HISS gives Ag<sub>i</sub> in baddeleyite-type hafnium(IV) oxide (μ<sub>tot</sub>(q = 0) = 1 μB, μ<sub>tot</sub>(q = -1) = 0 μB) (remark: one charge is never the lowest (negative U); one vibration describes it poorly; the host also self-traps holes; such values missed their lab check) an emission FWHM at 0 K for hole capture in charge state -1 of 0.48 eV.
rev-vdW-DF2 gives a bilayer of WSSe (S-W-Se from the bottom) in AbA CaC stacking (stacking written from the bottom layer up, anion sites capitalized) (remark: not checked against measurements; sensitive to the choice of valence shells) an energy measured from that of the AbA BcB registry of 7.51 meV per unit cell and an interlayer distance between facing atomic planes of 3.139 angstrom.
HSE06 on r2SCAN+rVV10 geometries gives an isolated slab with 6 metal-atom layers built from bulk antipolar Pbca ZrO<sub>2</sub> in the (100) orientation (reference cell for hkl: 10.1 × 5.3 × 5.1 Å, adsorbate loading per face: 1 NH<sub>3</sub> per 27 Å²) (remark: not checked against measurements) a surface formation energy (mean of both faces, relative to the crystal and free NH3 at 0 K) of 0.98 J/m², an energy above the monoclinic bulk (space group P21/c), with NH<sub>3</sub> referenced to the free molecule at 0 K of 328.2 meV per cation, a parent-crystal ΔE vs. bulk monoclinic (P21/c) of 55.1 meV per cation and a ΔE<sub>ads</sub> per NH<sub>3</sub> vs. the bare slab (exothermic if negative) of -1.288 eV.
transition-state theory on rev-vdW-DF2//r2SCAN+rVV10 predicts that the reaction Ru(EtCp)2 → C14H17Ru* + H* (by C-H scission; Ru(EtCp)2 = bis(ethylcyclopentadienyl)ruthenium) at a full inhibitor layer of trimethoxy(propyl)silane (bound by Si(nPr)(OMe)3 → SiC5H13O2* + CH2O* + ½ H2; 2.0 per nm²), less one molecule per cell, on bare W(110) (1.48 nm² cell, gas at 10 Pa) (remark: not checked against measurements; the reference layer relaxed to a lower form; with estimated vibrations) has a common logarithm of the net per-site reaction rate in s⁻¹ at 150 °C, competition from other reactions ignored of 4.2, a common logarithm of the net per-site reaction rate in s⁻¹ at 250 °C, competition from other reactions ignored of 4.1 and a common logarithm of the net per-site reaction rate in s⁻¹ at 350 °C, competition from other reactions ignored of 4.1.